Calculated properties

With HSE06+D3, we obtain for monoclinic C<sub>10</sub>H<sub>4</sub>N<sub>4</sub>S<sub>4</sub> (P2<sub>1</sub>/c, No. 14) (2 GPa) (remark: doubtful) a harmonic average of the effective mass of holes over crystal directions of 1.020 m_e.
Calculations on tetragonal silver gallium telluride (AgGaTe<sub>2</sub>) (I-42d, No. 122) (-1% [110] uniaxial strain) with r2SCAN yield a harmonic average of the effective mass of holes over crystal directions of 0.167 m_e, a strain energy per atom of 0.510 meV atom⁻¹ and an applied uniaxial stress (σ > 0 for tension) of -0.506 GPa.
With vdW-DF-cx, we obtain for AgIn2F7 (R-3m) (remark: doubtful: the gap is so narrow that the bands may be inverted) a harmonic average of the effective mass of holes over crystal directions of 5.059 m_e.
Calculations on monoclinic As<sub>7</sub>PS<sub>12</sub> (Pm, No. 6) with rev-vdW-DF2 yield a harmonic average of the effective mass of holes over crystal directions of 0.986 m_e.